We ran DFT (r2SCAN) on the cubic boron arsenide(311) surface (remark: may be polar) and found that its surface formation energy is 1.94 J m⁻².
When Al2Rh4O9 in P-3c1 is calculated with hybrid DFT (HSE06), the mean atomic volume is 9.8 Å3/atom.
We ran r²SCAN+rVV10 on CuCrS2 (copper chromium disulfide) in R-3m and found that its theoretical density is 4.10 g/cm^3, its E_compound − E_competing phases is 66 meV/atom and its atomisation energy per atom is 4.23 eV per atom.
We ran DFT (r2SCAN) on CsBa7Ta4Nb4O24 in P4mm and found that its total magnetic moment per atom is 0.00 μB/atom.
We ran DFT (r2SCAN) on Ta5IrSi2 in I4/mcm and found that its compression modulus is 240 GPa.
We ran DFT (r2SCAN) on β-Ga2O3 in C2/m (temperature: 300) and found that its lattice thermal conductivity along [001] at room temperature obtained by solving the BTE with r2SCAN force constants is 17.06 W/mK. Experimentally, it has a thermal conductivity of 0.2 W/(cm K), or 20 W/(m K) (β).
We ran DFT (r2SCAN) on SrCaPt2Cd in Pnma and found that its compression modulus is 65 GPa.
We ran Boltzmann equation in the hybrid HSE06 on K2NiO2 in Immm (temperature: 300) and found that its orientationally averaged κ_ph at room temperature from the BTE with HSE06 force constants is 7.59 W/mK, its smallest eigenvalue of the HSE06 κ_l tensor at room temperature is 1.99 W/mK, its ratio of the largest to the smallest principal lattice thermal conductivity at room temperature calculated with the HSE06 hybrid functional is 8.6, its mode-averaged phonon linewidth normalized by frequency at room temperature with the HSE06 hybrid functional is 3.0 % and its wave-like tunneling fraction of κ_L at room temperature from the Boltzmann transport equation with HSE06 is 3.53 %.